Computed values

Task: estimate the r2SCAN+rVV10 result for SnTe (space group Pnma).
Answer: density 6.35 g/cm³, energy above competing phases 13 meV/atom and cohesive energy 3.26 eV/atom
Measurements on SnTe (Fm-3m) find a cohesive energy of 568 kJ/mol (heats of formation). Measurements on SnTe (cubic, Fm-3m) find a density of 6.45 g/cm³.

Task: estimate the r2SCAN+rVV10 result for K4CdZnS4 (space group Pccm).
Answer: formation energy -1.22 eV/atom

Task: estimate the r2SCAN result for Li2CuGaP2 (space group I-42d).
Answer: density 3.89 g/cm³, energy above competing phases 40 meV/atom and cohesive energy 3.34 eV/atom

Task: estimate the PBE result for ZrTa2Si (space group I41/amd).
Answer: density 10.85 g/cm³, energy above competing phases 41 meV/atom, cohesive energy 7.25 eV/atom and states at Fermi level 0.67 per eV per atom

Task: estimate the r2SCAN+U result for Co3Fe9O16 (space group P2).
Answer: volume 10.6 Å³/atom

Task: estimate the r2SCAN+rVV10 result for Ag2ZrSe3 (space group C2/m).
Answer: net magnetic moment 0.00 μB/atom

Task: estimate the PBEsol result for LaRu2 (space group P6_3/mmc).
Answer: formation energy -0.08 eV/atom

Task: estimate the HSE06 result for LaMoN3 (space group R3c).
Answer: calculated least direct gap 2.35 eV

Task: estimate the HSE06+D3 result for KPd3O6 (space group C2/m).
Answer: calculated least direct gap 2.10 eV, density 5.05 g/cm³ and energy above competing phases 69 meV/atom

Q: What does r2SCAN+rVV10 give for RbCuMoS4 (space group I-4)?
A: The net magnetic moment is 0.00 μB/atom.

Task: estimate the r2SCAN result for CaEu4N3 (space group R3m) (remark: the magnetic order is undecided).
Answer: net magnetic moment 0.00 μB/atom

Task: estimate the r2SCAN result for La2Hf4O11 (space group C2).
Answer: net magnetic moment 0.00 μB/atom